Computed values

dissociation of adsorbed CCHCHO into adsorbed CCHCO and H on Cu(111) | r2SCAN+rVV10//rev-vdW-DF2 (remark: not checked against measurements) | ΔEr (each adsorbed species calculated separately): 0.83 eV